Computed values

Crystal; Symmetry; Theory; V/N [Å³ per atom]
Al3CoO6; No. 3; r²SCAN; 8.5